First-principles data

Formula & Space group & Case & Functional & Result \\
\hline
hexagonal MgNi2Te3 & #182 & (0001)-plane biaxial strain: +1.6%, cell clamped out of plane & MGGAC & calculated E_gap 0.00 eV \\
rhombohedral Zn2SbTi3O8 & #166 & +2% isotropic strain within the (10-10) plane & HSE12+SOC & mean density of states in a window of roughly ±0.4 eV centred on E_F 0.169 states/eV per atom \\